Simulation summary

rhombohedral VTi8B18 [R-3m, rhombohedral], interstitial O / r²SCAN / O–host binding energy for a single guest atom -2.26 eV / V(host + one O atom) − V(host) 11.3 Å^3 / difference in total cell magnetic moment (with minus without one interstitial O atom) 0.00 μB
cubic BaRb2SiO4 [P213, cubic], O self-interstitial / r²SCAN / O–host binding energy for a single guest atom -0.47 eV / V(host + one O atom) − V(host) 9.0 Å^3 / difference in total cell magnetic moment (with minus without one interstitial O atom) 0.00 μB
Nb3Ir [Pm-3n], interstitial O / r²SCAN / O–host binding energy for a single guest atom 1.94 eV / V(host + one O atom) − V(host) 9.6 Å^3 / difference in total cell magnetic moment (with minus without one interstitial O atom) 0.00 μB
Hf5Rh2In4 [Pbam], interstitial O / r²SCAN / O–host binding energy for a single guest atom 3.09 eV / V(host + one O atom) − V(host) 2.5 Å^3 / difference in total cell magnetic moment (with minus without one interstitial O atom) 0.00 μB
hexagonal SnZr2 [P63/mmc, hexagonal], interstitial O / GGA-PBEsol / O–host binding energy for a single guest atom 3.10 eV / V(host + one O atom) − V(host) 11.1 Å^3 / difference in total cell magnetic moment (with minus without one interstitial O atom) 0.00 μB
Hf2Si [I4/mcm], interstitial O / r²SCAN / O–host binding energy for a single guest atom 4.21 eV / V(host + one O atom) − V(host) 8.2 Å^3 / difference in total cell magnetic moment (with minus without one interstitial O atom) 0.00 μB